formula	space group	case	method	remark	result
A-La2O3	-	pair made of La-site Y and La-site Y, charge +1, spin 1/2, about Cs symmetry, nucleus: Y with 7 O at 2.22 to 2.89 Å, part of the defect, 2.56 Å from the atom with the most spin, mean of 2 alike	r2SCAN on HSE06 geometries	the isotropic part lacks core polarization	⁸⁹Y Fermi contact coupling a_iso 8.27 MHz; ⁸⁹Y dipolar hyperfine coupling constant T (A∥ = A_iso + 2T) 0.34 MHz
orthorhombic TiSi2	Cmcm, #63	freestanding 0.45-nm-diameter nanowire oriented along the [001] direction, longitudinal transport at 300 K, one 4-atom TiSi3 unit per period	r²SCAN	not checked against measurements; partly reconstructed from the ideal cut; magnetic here, unlike the bulk, perhaps spuriously	ballistic conductance Gb with EF shifted by -0.2 eV 1.51 G₀; ballistic conductance Gb with EF shifted by -0.1 eV 1.63 G₀; ballistic conductance Gb with EF shifted by +0.1 eV 1.63 G₀; ballistic conductance Gb with EF shifted by +0.2 eV 1.80 G₀
bixbyite In2O3	Ia-3	Si on O's site, charge +4, Si relaxed off the site, like an interstitial beside a vacancy	HSE06	-	closest Si···O contact distance among O atoms adjacent to Si or to its site before relaxation 1.61 Å; Si–O bond-stretching force constant (closest O atom among the neighbours of Si and of its original site) 27.8 eV/Å²; interatomic distance from Si to its 2nd nearest O among the neighbours of Si and of its original site 1.63 Å; k_stretch(Si–O) for the 2nd nearest O neighbouring Si or its starting site 25.6 eV/Å²; interatomic distance from Si to its 3rd nearest O among the neighbours of Si and of its original site 1.63 Å; longitudinal spring constant between silicon and its 3rd nearest oxygen atom among the neighbors of its relaxed and initial positions 24.3 eV/Å²
pre-reaction complex of the gas-phase ligand exchange Sc(C2H5)2Cl + Zn(C2H5)2 → Sc(C2H5)3 + Zn(C2H5)Cl	-	spin multiplicity 1	ωB97X-D3(BJ)	-	S − ΣS(free reactants) at 298 K, 1 bar -207.1 J/(mol K); Sc···Zn separation in the additional bonding contact between the reactants 2.60 Å; order of the additional scandium-zinc bond between the two reacting species from Mayer analysis 0.15; Sc···C separation in the additional bonding contact between the reactants 2.68 Å; order of the additional scandium-carbon bond between the two reacting species from Mayer analysis 0.17; C···Zn separation in the additional bonding contact between the reactants 2.25 Å
amorphous In-Zn-O with In:Zn = 1:2	-	O atom (bonded to 2 In and 1 Zn; to 3 In and 1 Zn without the defect; 3.85 Å from the defect) at interstitial H (charge +1; as a hydroxyl; nearest metals Zn at 2.4 Å, Zn at 2.5 Å, Zn at 2.5 Å, In at 2.6 Å and Zn at 2.6 Å)	LAK on r2SCAN geometries	such values missed their lab check; a learned potential made the glass; the sign means little, as η is near 1	C_Q (e²qQ/h) of ¹⁷O -2.05 MHz
the reaction Rh(cod)(Cp)* + O* → Rh(cyclo[CCHCHCHCH])(cod)* + OH* on Rh(211) precovered with 7.9 O per nm²	-	1.78 nm² cell, cod: 1,5-cyclooctadiene	rev-vdW-DF2	this method missed its lab check on clean surfaces' barriers; the layer rearranges into a higher form than its reference, and a lower one may exist; the clean surface's cell may differ in width	ΔEa,app (covered − clean), with gas-phase reference states 2.66 eV
HCO adsorbed on the Ru(0001) surface with 1.3 preadsorbed Cp ligands per nm²	-	simulation cell of 1.59 nm² in the surface plane	RPBE//rev-vdW-DF2	the same calculation in rev-vdW-DF2 missed its lab check on clean surfaces; an adsorbed state may be short-lived; the clean surface's cell may differ in width	adsorption energy difference from the bare surface (positive if weaker) -0.04 eV
low-cristobalite SiO2(101) (single-silanol coverage: 4.9 nm⁻²)	-	band of the antisymmetric C-H stretch of CH3 bonded to two Al (the higher in wavenumber of 2 such; one mode per cell) at the reacting site after the step O-SiMe3* + Al2Me6 → O-Al2Me5* + SiMe4 (earlier: SiMe3(NMe2) binds at O-H and loses NMe2 as HNMe2), lateral cell size 1.6 nm²	rev-vdW-DF2	the product may have lower forms	average length of the stretching bonds 1.102 Å
amorphous indium gallium zinc oxide with an atomic ratio of In:Ga:Zn = 2:1:1	-	O atom (bonded to 1 In, 1 Ga and 2 Zn; 3.90 Å from the defect) at interstitial H (charge -1; as a hydroxyl; nearest metals Zn at 2.6 Å, Ga at 2.7 Å, In at 2.7 Å, In at 2.7 Å and Zn at 3.1 Å)	HSE06 on r2SCAN geometries	such values missed their lab check; a learned potential made the glass; it may ionize in a larger cell; metals trap two of the electrons, and in HSE06 such forms are almost never as stable as charge +1; the sign means little, as η is near 1	C_Q (e²qQ/h) of ¹⁷O 3.52 MHz
gaseous ethylene glycol	-	O atom (bonded to H and C; O-C 1.42 Å), single molecule in vacuum	CCSD(T) with a fixed core hole on r2SCAN+rVV10 geometries	-	O 1s XPS peak shift in binding energy, referenced to O with 2 bonded H neighbours in H2O vapour -1.18 eV
Cl substituting for Si at the coincidence interface of tetragonal MoSi2(110) with O-terminated α-quartz SiO2(0001)	-	one solute atom per 1.59 nm², matched at 9:7 surface cells, rotated by 19°, SiO2 strained by 4.4% and 4%	RPBE	the same calculation in r2SCAN missed its lab check; an idealized interface, with no sites tried inside the SiO2; the partner has distorted; the fracture surfaces are metastable; the conductor would break within itself first; the bare oxygen-rich face may have a lower form	effect of solute on work of separation, per solute atom, Rice-Wang (positive = cohesion-enhancing, negative = embrittling), MoSi2-side fracture surface carrying the solute -2.26 eV
Si(001) with an overlayer of Si4O5N2	-	O atom (bonded to 3 Si at 1.77 to 1.93 Å; 2.6 Å from the defect's centre; 0.6 Å into the Si from the interface) at interstitial H (charge +1; 0.1 Å into the Si from the interface) in a stack	HSE06 ΔSCF	atoms' shifts narrowly missed their lab check; one small model of the interface; includes a wider rearrangement of the stack; atoms move off their sites	EB(O 1s, with defect) − EB(O 1s, same atom without defect) 1.96 eV
aq. reaction producing Si(OH)2(OCH3)(OSiH3) + H2SO4 from Si(OH)2(CH3)(OSiH3) + S(O)2(OH)(OOH)	-	1 mol dm⁻³ in pure water, undissociated forms, no explicit solvent	r2SCAN-D4/SMD//B3LYP-D4	checked against only a few measurements	change in Gibbs energy on reaction at 25 °C -338.0 kJ/mol
monoclinic HfO2	P2_1/c, #14	pair made of Hf-site Y and Hf-site W, lowest-energy configuration for each charge state	HSE06	not checked against measurements	relaxation volume in charge state +1 with the Fermi level at the valence band maximum 1.3 Å3; relaxation volume in charge state +1 with the Fermi level at the conduction band minimum 1.4 Å3; formation energy shift per percent of tensile biaxial (001) strain, q = +1, at EF = EV 3 meV/%; strain derivative of the defect formation energy under uniaxial tension along [100], charge state +1, Fermi level at the VBM 20 meV/%
CHC(O)CHC(O)O* + O* → CC(O)CHC(O)O* + OH* step on the (111) surface of Pt	-	-	harmonic transition-state theory on r2SCAN+rVV10//rev-vdW-DF2	the same calculation in rev-vdW-DF2 missed its lab check on barriers	log10 k_fwd (s⁻¹ per site, unit coverages) at 200 °C -2.6; log10 k_fwd (s⁻¹ per site, unit coverages) at 300 °C 0.2; log10 k_fwd (s⁻¹ per site, unit coverages) at 400 °C 2.1; log10(k_rev/s⁻¹) at 300 °C, per site at unit coverages 0.3
amorphous indium gallium zinc oxide with an atomic ratio of In:Ga:Zn = 3:1:1	-	In atom (with a share of the trapped electrons; neighbours O at 2.14, 2.18, 2.22 and 2.23 Å; nearest metal Ga at 2.60 Å; 2.26 Å from the defect) at an O vacancy holding one H (charge -1; as H on metal; the missing O was bonded to 3 In and 1 Zn; nearest metals In at 2.0 Å, Zn at 2.2 Å, In at 2.3 Å, In at 2.3 Å and Ga at 3.0 Å)	HSE06 ΔSCF on r2SCAN geometries	not checked against measurements; a learned potential made the glass; it may ionize in a larger cell; metals trap two of the electrons, and in HSE06 such forms are almost never as stable as charge +1; includes a lasting rearrangement of the glass; without the cell's charged background, about 0.2 eV higher per unit of positive charge	indium 3d core-level binding energy minus its mean value in the film without defects -0.76 eV